compound	method	closest atomic contact across the interface [Å]	interface dipole [eV]
cubic Ti2C (111) grown on trigonal HfS2 (0001)	r2SCAN+rVV10	2.29	-0.55